a-InGaZnO₄, In atom (bonded to 5 O; 2.22 Å from the defect) at an O vacancy (charge +2; the missing O was bonded to 3 In; nearest metals In at 2.1 Å, In at 2.2 Å, In at 2.2 Å, Zn at 3.0 Å and In at 3.2 Å) / DFT-r2SCAN (remark: such values missed their lab check, which had only other elements; a learned potential made the glass; the sign means little, as η is near 1) / quadrupole coupling C_Q of ¹¹⁵In: 231 MHz / field-gradient asymmetry η: 0.92